DFT results

PBE0 predicts that cubic double perovskite strontium aluminum tantalate has a formation enthalpy of -3.20 eV atom⁻¹.
r²SCAN+rVV10 gives Pd<sub>4</sub>Cu<sub>3</sub>H<sub>3</sub> [I4mm, tetragonal] a bulk modulus B<sub>0</sub> of 177 GPa.
r²SCAN predicts that La<sub>4</sub>BiO<sub>4</sub>I [C2/m, monoclinic] has a bulk modulus B<sub>0</sub> of 64 GPa.
PBEsol gives CaLa3Si8 [P6/mmm] a V/N of 20.7 Å3/atom.
PBEsol with the coupling to phonons predicts that TiV<sub>2</sub>C<sub>3</sub> [P-3m1, trigonal] has a linear specific heat coefficient of 10.48 mJ/(mol K²).
r²SCAN+U predicts that VWO<sub>4</sub> [I4<sub>1</sub>md, tetragonal] has a theoretical minimum direct energy gap of 0.56 eV.
r²SCAN+rVV10 predicts that the (10-10) surface of Cs3NaCuSiAs3 [P-6] has a surface energy σ of 0.34 J m-2.
r²SCAN gives Zn<sub>2</sub>MnS<sub>3</sub> [Imm2, orthorhombic] a formation enthalpy of -1.02 eV atom⁻¹.
r²SCAN gives Mg2HgCdS4 [P-42m] (temperature: 300) a largest eigenvalue of κ<sub>lat</sub> (r2SCAN, phonon BTE, T = 300 K) of 4.47 W/(m·K), a κ<sub>L</sub> (avg., isotopically pure, 300 K, r2SCAN-BTE) of 3.86 W/(m·K), a four-phonon contribution to the total scattering rate of heat-carrying phonons at 300 K (BTE, r2SCAN) of 24.5 %, a thermal-conductivity-weighted median phonon mean free path at 300 K from r2SCAN BTE calculations of 14.7 nm, a lattice thermal conductivity κ<sub>a</sub> at 300 K from r2SCAN BTE calculations of 4.47 W/(m·K) and a r2SCAN lattice thermal conductivity κ<sub>L</sub> in the b direction at 300 K from the phonon Boltzmann equation of 4.47 W/(m·K).
r²SCAN+rVV10 predicts that InGa<sub>2</sub>Se<sub>4</sub> [P-3m1, trigonal] has a largest eigenvalue of κ<sub>lat</sub> (r2SCAN, phonon BTE, T = 300 K) of 7.74 W/(m·K).
r²SCAN gives CuAu-type InGaP<sub>2</sub> a theoretical density of 4.47 g cm⁻³, an energy above the lowest-energy combination of other phases of 29 meV atom⁻¹ and an E<sub>coh</sub> of 3.43 eV atom⁻¹.
r²SCAN+rVV10 gives BaBiO<sub>2</sub>Br [Pnma, orthorhombic] a formation enthalpy of -2.17 eV atom⁻¹.
HSE06 gives Th(CN<sub>2</sub>)<sub>2</sub> [Fddd, orthorhombic] (temperature: 300) a maximum directional lattice thermal conductivity κ<sub>lat</sub> at T = 300 K (BTE with HSE06 force constants) of 8.64 W/(m·K), a HSE06-BTE average κ<sub>lat</sub> at 300 K with no isotope scattering of 7.82 W/(m·K), a four-phonon scattering fraction for heat-carrying phonons at 300 K (BTE, HSE06) of 12.5 %, a phonon MFP at 50% of cumulative κ<sub>L</sub> at 300 K from the HSE06 Boltzmann transport equation of 37.4 nm, a 300 K lattice thermal conductivity (LTC) along a from the Peierls–Boltzmann equation using HSE06 of 6.38 W/(m·K) and a lattice contribution to the thermal conductivity along b at 300 K (Boltzmann transport, HSE06 hybrid functional) of 8.64 W/(m·K).
r²SCAN predicts that Sc<sub>2</sub>AsSe [P4/mmm, tetragonal] has a formation enthalpy of -1.75 eV atom⁻¹.
r²SCAN+rVV10 gives the (100) surface of palladium dioxide (PdO<sub>2</sub>) [Pbcn, orthorhombic] a surface energy σ of 1.90 J m-2.
Boltzmann equation in PET-MAD, on a structure that the potential relaxed and DFT didn't predicts that PtGa<sub>2</sub>O<sub>5</sub> [C2/c, monoclinic] (temperature: 300) has a wave-like tunneling fraction of κ<sub>L</sub> at 300 K from the Boltzmann transport equation with a machine learning potential of 5.88 %, a 4ph share of the total scattering rate of heat-carrying phonons at 300 K (phonon BTE with an ML potential) of 9.8 %, a phonon MFP at 50% of cumulative κ<sub>L</sub> at 300 K from the Boltzmann transport equation with an MLIP of 39.4 nm, a lattice thermal conductivity κ<sub>a</sub> at 300 K (Boltzmann transport, ML potential) of 6.27 W/(m·K), a lattice thermal conductivity κ<sub>b</sub> at 300 K from BTE calculations with an ML potential of 7.57 W/(m·K) and a c-axis lattice thermal conductivity at 300 K from the Boltzmann transport equation with a machine-learned potential of 8.70 W/(m·K).
G0W0 from r²SCAN gives AlGe<sub>2</sub> [Pmma, orthorhombic] (start: r²SCAN) an inelastic lifetime τ of 2 eV electrons in the G0W0 approximation of 17.3 fs, a G0W0 electron inelastic mean free path at 2 eV of 11.2 nm, a G0W0 hole lifetime at 2 eV of 12.8 fs, a hot-hole inelastic mean free path λ<sub>h</sub> at 2 eV from one-shot GW of 7.5 nm and a G0W0 electron inelastic mean free path at 5 eV of 2.5 nm.
r²SCAN+rVV10 predicts that Sr<sub>2</sub>HfTe<sub>4</sub> [Pbam, orthorhombic] has a bulk modulus B<sub>0</sub> of 39 GPa.
r²SCAN+rVV10 predicts that yttrium oxyiodide (YOI) [Imm2, orthorhombic] has a theoretical density of 5.12 g cm⁻³ and an E<sub>coh</sub> of 5.82 eV atom⁻¹.
r²SCAN gives MgGa<sub>12</sub>O<sub>19</sub> [R-3, rhombohedral] (temperature: 300) a c-axis κ<sub>lat</sub> at 300 K from first-principles Boltzmann transport (r²SCAN) of 6.88 W/(m·K).
r²SCAN+U predicts that LaTi(BO<sub>3</sub>)<sub>2</sub> [P-1, triclinic] has a G-modulus of 41 GPa and a Young's modulus E of 113 GPa.
r²SCAN gives WC-type ZrSe a magnetic moment per atom of 0.00 μB/atom.
r²SCAN gives orthorhombic perovskite yttrium scandate (remark: without LO-TO splitting) a highest Γ-point phonon frequency of 667 cm^-1.
Boltzmann equation in PET-MAD, on a structure that the potential relaxed and DFT didn't gives IrTeSe [Pnma, orthorhombic] (temperature: 300) a wave-like tunneling fraction of κ<sub>L</sub> at 300 K from the Boltzmann transport equation with a machine learning potential of 0.77 %, a 4ph share of the total scattering rate of heat-carrying phonons at 300 K (phonon BTE with an ML potential) of 2.0 %, a phonon MFP at 50% of cumulative κ<sub>L</sub> at 300 K from the Boltzmann transport equation with an MLIP of 100.7 nm, a lattice thermal conductivity κ<sub>a</sub> at 300 K (Boltzmann transport, ML potential) of 8.33 W/(m·K), a lattice thermal conductivity κ<sub>b</sub> at 300 K from BTE calculations with an ML potential of 25.51 W/(m·K) and a c-axis lattice thermal conductivity at 300 K from the Boltzmann transport equation with a machine-learned potential of 10.14 W/(m·K).